DFT-HSE06 predicts that an interstitial Fe atom (Fe_i) in Si (charge +1, spin 3/2, about C3v symmetry, nucleus: Fe with 10 Si at 2.42 to 2.80 Å, part of the defect and with the most spin) has a spin density integrated over the atom's Voronoi cell of 2.766 electrons, a s-orbital spin population in the atom's PAW sphere of 0.016 electrons, a p-orbital spin population in the atom's PAW sphere of 0.016 electrons and a d-projected spin magnetization within the atom's PAW sphere of 2.699 electrons.